Fe2Co3Ge [P-3m1] (-2% uniaxial strain along [0001]) was studied in r²SCAN, where its min. optical phonon freq. at Γ (imag. as negative) equals 181.3 cm^-1.

TaCu2Al [Cmmm] was studied in LDA (VWN), where its density of states N(E) averaged over approximately E_F ± 0.4 eV equals 0.512 states/eV per atom.

Within r²SCAN, WNiP [No. 189] is found to have a volume per atom of 12.2 A^3/atom.

Within BEEF-vdW, Ag2Bi2O2SSe [No. 99] is found to have a formation energy from the elements of -0.67 eV atom⁻¹.

Within LDA, Cu3AsTe4 [P-43m] (at 0.5 GPa) is found to have a min. optical phonon freq. at Γ (imag. as negative) of 42.04 cm^-1.

Within Stillinger-Weber (force field), Cd6S2SeTe3 [No. 156] is found to have a K_0 of 48 GPa.

WOBr3 [C2/m] was studied in OFR2, where its density of states N(E) averaged over approximately E_F ± 0.2 eV equals 0.932 states/eV per atom.

LaIrRh [Imma] was studied in r²SCAN, where its mass density equals 12.74 g/cm^3, its average nearest-neighbor distance equals 2.864 Å, its unit cell dimension a equals 5.404 Å, its b equals 5.435 Å, its lattice constant c equals 7.703 Å and its average distance from the Rh site to its 6 nearest neighbors equals 2.717 Å.